Within r2SCAN+D3(BJ), a neutral La vacancy (site 1 of 2) in La₂Y₃LuO₉ (space group P3m1) (pure-element reservoirs, 45-atom supercell) (remark: doubtful: it includes the strain energy of another functional's geometry) is found to have an E_form of 13.92 eV.
A neutral Ru vacancy (4-fold site) in ZrRu₆P₄ (space group P6̄m2) (pure-element reservoirs, 33-atom supercell) was studied in rev-vdW-DF2 (remark: doubtful: it includes the strain energy of another functional's geometry), where its E_form equals 1.19 eV.
Within SevenNet-l3i5 (machine-learned potential), a neutral Se vacancy (next to 3 Bi and 2 Sb) in a sheet of ordered BiSbS₁.₅Se₁.₅ (pure-element reservoirs, 30-atom supercell) is found to have an E_form of 1.12 eV.
Within SevenNet-0 (machine-learned potential), a neutral Na vacancy in Na₂RuF₆ (space group P3̄1m) (pure-element reservoirs, 27-atom supercell) is found to have an E_form of 3.52 eV.